DFT (r2SCAN) predicts that an O atom (bonded to 3 Ga and 1 Zn; to 2 Ga and 1 Zn without the defect; 2.95 Å from the defect) at interstitial H (charge -1; as a hydroxyl; nearest metals Ga at 2.5 Å, Ga at 2.5 Å, Ga at 2.5 Å, Zn at 2.6 Å and Ga at 3.2 Å) in a-Ga-Zn-O (cation ratio Ga:Zn = 5:1) (remark: such values missed their lab check; a learned potential made the glass; metals trap two of the electrons) has a quadrupole coupling C_Q of ¹⁷O of -2.75 MHz and a field-gradient asymmetry η of 0.84. DFT (r2SCAN) predicts that an O atom (bonded to 2 In and 1 Ga; 3.01 Å from the defect) at an O vacancy with one H 2.6 Å away (charge -1; as H on metal; the missing O was bonded to 3 In; the metals nearest to the vacant site are In at 1.6 Å, In at 2.2 Å, In at 2.5 Å, In at 2.8 Å and Ga at 3.0 Å) in a-In-Ga-O (cation ratio In:Ga = 3:1) (remark: such values missed their lab check; a learned potential made the glass; it may ionize in a larger cell; metals trap two of the electrons, and in HSE06 such forms are almost never as stable as charge +1) has a quadrupole coupling C_Q of ¹⁷O of 4.58 MHz and a field-gradient asymmetry η of 0.42. r2SCAN with semicore states predicts that an O atom (bonded to 2 Ga and 1 Zn at 1.81 to 1.94 Å) in amorphous Ga-Zn oxide (Ga:Zn = 1:1) (defect-free, quenched sample 7) (remark: such values missed their lab check; a learned potential made the glass) has a quadrupole coupling C_Q of ¹⁷O of 5.24 MHz. HSE06 on r2SCAN geometries predicts that an O atom (bonded to 3 Ga; 3.79 Å from the defect) at interstitial H (charge +1; as a hydroxyl; nearest metals Ga at 2.4 Å, Ga at 2.5 Å, Ga at 2.8 Å, Ga at 3.0 Å and Ga at 3.1 Å) in glassy Ga2O3 (remark: such values missed their lab check; a learned potential made the glass; includes a lasting rearrangement of the glass; the sign means little, as η is near 1) has a quadrupole coupling C_Q of ¹⁷O of 4.80 MHz. DFT (r2SCAN) predicts that an O atom (bonded to 1 In and 2 Ga; 2.60 Å from the defect) at an O vacancy with one H 4.3 Å away (charge -1; as H on metal; the missing O was bonded to 2 In and 1 Ga; the metals nearest to the vacant site are In at 1.8 Å, In at 2.0 Å, In at 2.2 Å, In at 2.3 Å and In at 3.8 Å) in a-In-Ga-O (cation ratio In:Ga = 2:1) (remark: such values missed their lab check; a learned potential made the glass; it may ionize in a larger cell; metals trap two of the electrons, and in HSE06 such forms are almost never as stable as charge +1) has a quadrupole coupling C_Q of ¹⁷O of 5.62 MHz and a field-gradient asymmetry η of 0.21. DFT (r2SCAN) gives an O atom (bonded to 2 Ga and 1 Zn; 3.35 Å from the defect) at an O vacancy holding one H (charge -1; as H on metal; the missing O was bonded to 1 Ga and 2 Zn; nearest metals Ga at 1.6 Å, Zn at 1.7 Å, Zn at 2.3 Å, Zn at 3.1 Å and Zn at 3.2 Å) in amorphous oxide with a metal composition of In:Ga:Zn = 1:1:4 (remark: such values missed their lab check; a learned potential made the glass; metals trap two of the electrons, and in HSE06 such forms are almost never as stable as charge +1) a quadrupole coupling C_Q of ¹⁷O of 2.60 MHz and a field-gradient asymmetry η of 0.55. DFT (r2SCAN) predicts that an O atom (bonded to 2 In and 2 Zn; 3.19 Å from the defect) at an O vacancy with one H 2.2 Å away (charge -1; as H on metal; the missing O was bonded to 2 In and 1 Zn; the metals nearest to the vacant site are In at 1.6 Å, In at 1.8 Å, Zn at 2.3 Å, In at 3.2 Å and In at 3.3 Å) in a-In-Zn-O (cation ratio In:Zn = 1:1) (remark: such values missed their lab check; a learned potential made the glass; the structure isn't a minimum in HSE06; it may ionize in a larger cell; metals trap two of the electrons, and in HSE06 such forms are almost never as stable as charge +1; the sign means little, as η is near 1) has a quadrupole coupling C_Q of ¹⁷O of 1.90 MHz and a field-gradient asymmetry η of 0.94. DFT (r2SCAN) predicts that an O atom (bonded to 3 In and 1 Zn; 2.89 Å from the defect) at interstitial H (charge -1; as H on metal; nearest metals In at 1.9 Å, In at 2.1 Å, Zn at 2.7 Å, Zn at 2.9 Å and In at 3.1 Å) in amorphous oxide with a metal composition of In:Ga:Zn = 5:1:6 (remark: such values missed their lab check; a learned potential made the glass; usually not the lowest form at this charge) has a quadrupole coupling C_Q of ¹⁷O of 2.03 MHz and a field-gradient asymmetry η of 0.22. LAK on r2SCAN geometries predicts that an O atom (bonded to 3 In and 1 Ga at 1.87 to 2.44 Å) in amorphous oxide with a metal composition of In:Ga:Zn = 10:1:1 (defect-free quenched configuration #7) (remark: such values missed their lab check; a learned potential made the glass) has a quadrupole coupling C_Q of ¹⁷O of 3.17 MHz. HSE06 on r2SCAN geometries gives an O atom (bonded to 1 In and 3 Zn; 3.06 Å from the defect) at an O vacancy with one H 4.1 Å away (charge -1; as H on metal; the missing O was bonded to 1 In and 3 Zn; the metals nearest to the vacant site are In at 1.4 Å, Zn at 1.8 Å, Zn at 2.1 Å, Zn at 2.7 Å and Zn at 3.3 Å) in a-In-Zn-O (cation ratio In:Zn = 1:3) (remark: such values missed their lab check; a learned potential made the glass; it may ionize in a larger cell; metals trap two of the electrons, and in HSE06 such forms are almost never as stable as charge +1) a quadrupole coupling C_Q of ¹⁷O of -1.37 MHz. LAK on r2SCAN geometries gives an O atom (bonded to 2 Ga and 1 Zn; 3.68 Å from the defect) at an O vacancy holding two H (charge +2; as one H on metal and a hydroxyl; the missing O was bonded to 2 Ga and 1 Zn; nearest metals Ga at 1.6 Å, Zn at 2.7 Å, Ga at 2.8 Å, Ga at 2.8 Å and Ga at 3.1 Å) in amorphous oxide with a metal composition of In:Ga:Zn = 1:2:1 (remark: such values missed their lab check; a learned potential made the glass) a quadrupole coupling C_Q of ¹⁷O of 4.73 MHz. LAK on r2SCAN geometries predicts that an O atom (bonded to 1 In, 1 Ga and 1 Zn; 3.21 Å from the defect) at an O vacancy holding two H (charge +2; as one H on metal and a hydroxyl; the missing O was bonded to 1 In, 1 Ga and 2 Zn; nearest metals Zn at 1.9 Å, Zn at 2.0 Å, Ga at 2.2 Å, In at 2.4 Å and Ga at 3.5 Å) in amorphous oxide with a metal composition of In:Ga:Zn = 1:4:1 (remark: such values missed their lab check; a learned potential made the glass; the structure isn't a minimum in HSE06) has a quadrupole coupling C_Q of ¹⁷O of 4.22 MHz.